Computed values

* Ti₄O (space group Pmmm, No. 47): r2SCAN with the coupling to phonons r2SCAN Sommerfeld coefficient 10.82 mJ/(mol K²)